Calculated properties

HISS gives the (10-10) surface of Cs2SrMnBr6 (space group P-3m1) (20.0 Å film) a theoretical band gap of 5.14 eV.
HSEsol predicts that the Ru2Co3Al5(101) surface (space group #123) (t_film = 11.3 Å) has a theoretical band gap of 0.00 eV.